{"compound": "hafnon (HfSiO4)", "system": "Si_Hf–N_O center, charge -2, spin 1/2, about C1 symmetry, nucleus: O with 2 Si at 1.65 to 1.79 Å and 1 Hf at 2.22 Å, 1.79 Å from the atom with the most spin", "method": "HSE06", "smallest-magnitude principal value of the ¹⁷O hyperfine tensor [MHz]": -13.0, "¹⁷O HFC principal value Aii (second largest in magnitude) [MHz]": -13.3, "¹⁷O HFC principal value Aii (greatest in magnitude) [MHz]": -32.4, "core contribution to the ¹⁷O Fermi contact term [MHz]": 4.65}
{"compound": "ordered Hf0.5Zr0.5O2", "space_group": "Pc", "system": "Ti_Hf–C_O center, polar orthorhombic phase, Hf and Zr in alternate (001) planes, charge -1, spin 1/2, on the O site with 2 Hf and 1 Zr at a mean 2.11 Å, about C1 symmetry, nucleus: O with 1 Hf at 2.02 Å, 1 Ti at 2.09 Å and 1 Zr at 2.14 Å, 2.67 Å from the atom with the most spin", "method": "HSE06", "remark": "this charge is never the stable one", "smallest-magnitude principal value of the ¹⁷O hyperfine tensor [MHz]": -4.54, "¹⁷O HFC principal value Aii (second largest in magnitude) [MHz]": -4.67, "¹⁷O HFC principal value Aii (greatest in magnitude) [MHz]": -23.5, "core contribution to the ¹⁷O Fermi contact term [MHz]": 4.93}
{"compound": "sapphire (Al2O3)", "system": "Ir_Al center, charge +3, spin 3/2, about C3 symmetry, nucleus: O with 4 Al at 1.84 to 2.03 Å, 3.49 Å from the atom with the most spin, mean of 3 alike", "method": "HSE06", "smallest-magnitude principal value of the ¹⁷O hyperfine tensor [MHz]": 0.01, "¹⁷O HFC principal value Aii (second largest in magnitude) [MHz]": 0.07, "¹⁷O HFC principal value Aii (greatest in magnitude) [MHz]": -4.26, "core contribution to the ¹⁷O Fermi contact term [MHz]": 1.02}
{"compound": "ferroelectric orthorhombic HfO2", "system": "C_O–C_O center, charge +1, spin 1/2, on the O site with 4 Hf at a mean 2.18 Å and the O site with 4 Hf at a mean 2.18 Å, about C1 symmetry, nucleus: O with 3 Hf at 2.05 to 2.12 Å, 2.7 Å from the atom with the most spin", "method": "HSE06", "remark": "the electron may be partly the host's own", "smallest-magnitude principal value of the ¹⁷O hyperfine tensor [MHz]": -4.47, "¹⁷O HFC principal value Aii (second largest in magnitude) [MHz]": -4.83, "¹⁷O HFC principal value Aii (greatest in magnitude) [MHz]": -16.7, "core contribution to the ¹⁷O Fermi contact term [MHz]": 2.79}
{"compound": "m-ZrO2", "system": "Ge_Zr–C_O center, charge +1, spin 1/2, on the O site with 4 Zr at a mean 2.21 Å, about C1 symmetry, nucleus: O with 3 Zr at 2.09 to 2.22 Å, 2.83 Å from the atom with the most spin", "method": "HSE06", "remark": "this charge is never the stable one", "smallest-magnitude principal value of the ¹⁷O hyperfine tensor [MHz]": -3.81, "¹⁷O HFC principal value Aii (second largest in magnitude) [MHz]": -3.92, "¹⁷O HFC principal value Aii (greatest in magnitude) [MHz]": -8.03, "core contribution to the ¹⁷O Fermi contact term [MHz]": 0.78}
{"compound": "alpha-quartz SiO2", "system": "Na_i–B_Si center, charge +1, spin 1/2, about C1 symmetry, nucleus: O with 1 Si at 1.67 Å and 1 Na at 2.26 Å, with the most spin", "method": "HSE06", "remark": "not fully relaxed", "smallest-magnitude principal value of the ¹⁷O hyperfine tensor [MHz]": 89.6, "¹⁷O HFC principal value Aii (second largest in magnitude) [MHz]": 90.8, "¹⁷O HFC principal value Aii (greatest in magnitude) [MHz]": -310, "core contribution to the ¹⁷O Fermi contact term [MHz]": 111}
{"compound": "beta-Ga2O3", "space_group": "C2/m", "system": "Zn on Ga's site next to a vacancy of O, charge 0, spin 1/2, on the O site with 3 Ga at a mean 1.91 Å and the Ga site with 6 O at a mean 2.00 Å, about C1 symmetry, nucleus: O with 3 Ga at 1.84 to 1.95 Å, 1.85 Å from the atom with the most spin", "method": "HSE06", "remark": "this charge is never the stable one", "smallest-magnitude principal value of the ¹⁷O hyperfine tensor [MHz]": -40.7, "¹⁷O HFC principal value Aii (second largest in magnitude) [MHz]": -41.4, "¹⁷O HFC principal value Aii (greatest in magnitude) [MHz]": -72.3, "core contribution to the ¹⁷O Fermi contact term [MHz]": 7.68}